DFT results

palladium selenide Pd<sub>5</sub>Se<sub>2</sub> (space group C2/c) by DFT-r2SCAN (remark: −4.11 eV on another face) -> difference in adsorption energy (H minus OOH) at the r2SCAN level -4.63 eV